Simulation summary

When Ba3ZrSn2O9 [P4/mmm] is calculated with SevenNet-0 (machine-learned potential), the shear modulus (Hill average) is 83.82 GPa, the Young's modulus (Hill average) is 210.2 GPa, the Poisson's ratio (Hill average) is 0.254, the longitudinal speed of sound in a polycrystal is 6.225 km/s, the transverse speed of sound in a polycrystal is 3.576 km/s and the elastic Debye temperature is 480.1 K.
We ran HSE06 on a sheet of InB2N3 and found that its ionization energy is 6.0 eV.